First-principles data

formula & system & method & remark & oxygen–indium bond length [Å] & O–W bond length to the adsorbate [Å] \\
\hline
hydroxylated (111)-oriented slab of bixbyite In$_2$O$_3$ with 3.4 bridged OH groups per nm² & surface O atom (bonded to In, and to W of the adsorbate; 0.6 Å above the adsorbate-free surface's top heavy atom) beside the adsorbed product of the step O-H* + WF6 → O-WF5* + HF, coverage = 0.56/nm2 & r²SCAN+rVV10 & the product may have lower forms & 2.25 & 1.75 \\